{"compound": "the gas-phase dissociative ionization e⁻ + Rh(CO)2 → Rh(CO)⁺ + CO + 2 e⁻", "method": "ωB97M-V//ωB97X-D3(BJ)", "remark": "not checked against measurements; unsure, as CCSD(T) disagrees", "reaction threshold energy from thermochemistry at 0 K [eV]": 8.92}
{"compound": "gas-phase dissociative ionization e⁻ + AlCpH → AlCp + H⁺ + 2 e⁻", "method": "B2GP-PLYP-D3(BJ)//ωB97X-D3(BJ)", "remark": "not checked against measurements", "reaction threshold energy from thermochemistry at 0 K [eV]": 14.68}
{"compound": "gas-phase DEA reaction SiHClBr₂ + e⁻ → SiClBr₂⁻ + H", "method": "r2SCAN-D4//ωB97X-D3(BJ)", "remark": "not checked against measurements", "reaction threshold energy from thermochemistry at 0 K [eV]": 0.73}
{"compound": "gas-phase dissociative electron attachment e⁻ + Si(nPr)Cl2 → SiCl2 + nPr⁻", "method": "B2GP-PLYP-D3(BJ)//ωB97X-D3(BJ)", "remark": "not checked against measurements", "reaction threshold energy from thermochemistry at 0 K [eV]": 2.07}
{"compound": "the gas-phase dissociative ionization e⁻ + Rh(SiH3) → Rh + SiH3⁺ + 2 e⁻", "method": "r2SCAN-D4//ωB97X-D3(BJ)", "remark": "not checked against measurements; a ground state's spin is unsure; an atom's spin-orbit lowering may be too small", "reaction threshold energy from thermochemistry at 0 K [eV]": 11.20}
{"compound": "the gas-phase dissociative electron attachment e⁻ + H2S2 → HSS + H⁻", "system": "parent molecule: disulfane", "method": "PBE0-D3(BJ)//ωB97X-D3(BJ)", "remark": "not checked against measurements", "reaction threshold energy from thermochemistry at 0 K [eV]": 2.38}
{"compound": "gas-phase dissociative ionization e⁻ + SiCl3(OPh) → SiCl3⁺ + OPh + 2 e⁻", "method": "r2SCAN-D4//ωB97X-D3(BJ)", "remark": "not checked against measurements", "reaction threshold energy from thermochemistry at 0 K [eV]": 11.84}
{"compound": "the gas-phase ion-pair formation e⁻ + TiClI → TiCl⁺ + I⁻ + e⁻", "method": "CCSD(T)//ωB97X-D3(BJ)", "remark": "not checked against measurements", "reaction threshold energy from thermochemistry at 0 K [eV]": 7.75}